DFT results

compound	space group	system	method	remark	result
Mg6TiO8	Fm-3m	Tm on Mg's site	r²SCAN with HSE06 band edges	-	number of unpaired electrons outside 4f shells in charge state +1 0.00; number of unpaired electrons outside 4f shells in charge state 0 1
double perovskite Sr2DyNbO6	-	Eu-on-Dy substitution (EuDy)	r²SCAN with HSE06 band edges	-	number of unpaired electrons outside 4f shells in charge state +2 4; number of unpaired electrons outside 4f shells in charge state +1 5; number of unpaired electrons outside 4f shells in charge state 0 6; number of unpaired electrons outside 4f shells in charge state -1 7
Ba2TiS4	Pnma	Ho on Ba's site, site 4c at 0.02 0.25 0.17	r²SCAN+rVV10 with HSE06 band edges	further charges may be stable	number of unpaired electrons outside 4f shells in charge state +1 0.00; number of unpaired electrons outside 4f shells in charge state 0 1
Rb4Mg3H10	Cmce	Er on Mg's site, site 8f at 0 0.12 0.84	r²SCAN with HSE06 band edges	-	number of unpaired electrons outside 4f shells in charge state +1 0.00; number of unpaired electrons outside 4f shells in charge state 0 1; number of unpaired electrons outside 4f shells in charge state -1 2
BaSr3F8	Pm-3m	Tb on Sr's site	r²SCAN with HSE06 band edges	further charges may be stable	number of unpaired electrons outside 4f shells in charge state +1 0.00; number of unpaired electrons outside 4f shells in charge state 0 1
Hf7ZrO16	P1, no. 1	Er-on-Zr substitution (ErZr)	r²SCAN with HSE06 band edges	-	number of unpaired electrons outside 4f shells in charge state +1 0.00; number of unpaired electrons outside 4f shells in charge state 0 1; number of unpaired electrons outside 4f shells in charge state -1 0.00
tetragonal As22 Ba13 Si6 Sn8	I-42m, tetragonal	Sm replacing Sn	r²SCAN+rVV10 with HSE06 band edges	-	number of unpaired electrons outside 4f shells in charge state +1 0.00; number of unpaired electrons outside 4f shells in charge state 0 1; number of unpaired electrons outside 4f shells in charge state -1 0.00
BaNdGaO4	P212121, no. 19	Mg-on-Nd substitution (MgNd)	r²SCAN with HSE06 band edges	further charges may be stable	number of unpaired electrons outside 4f shells in charge state +2 1; number of unpaired electrons outside 4f shells in charge state 0 1; number of unpaired electrons outside 4f shells in charge state -1 0.00
Ag2 Ba1 S3 Se1 Sn1	P1, triclinic	Dy replacing Ag, site 1a at 0.39 0.36 1.0	r²SCAN+rVV10 with HSE06 band edges	-	number of unpaired electrons outside 4f shells in charge state +2 0.00; number of unpaired electrons outside 4f shells in charge state +1 1; number of unpaired electrons outside 4f shells in charge state 0 0.00
zincblende magnesium sulfide	-	Pr-on-Mg substitution (PrMg)	r²SCAN with HSE06 band edges	further charges may be stable	number of unpaired electrons outside 4f shells in charge state +1 0.00; number of unpaired electrons outside 4f shells in charge state 0 1
Zr2ON2	P1, no. 1	Tb-on-Zr substitution (TbZr), site 1a at 0.79 0.32 0.04	r²SCAN with HSE06 band edges	further charges may be stable	number of unpaired electrons outside 4f shells in charge state 0 1; number of unpaired electrons outside 4f shells in charge state -1 0.00
Ba2NdSbO6	R-3, no. 148	Mg-on-Nd substitution (MgNd)	r²SCAN with HSE06 band edges	-	number of unpaired electrons outside 4f shells in charge state +1 0.00; number of unpaired electrons outside 4f shells in charge state 0 1; number of unpaired electrons outside 4f shells in charge state -1 0.00